First-principles data

[HSE] SrSe₄ in No. 15: volume = 28.6 Å³/atom
[r²SCAN+D4] Cs₄RbCuO₂Te in No. 123 (remark: doubtful): hole mass (harmonic mean over directions) = 2.398 m_e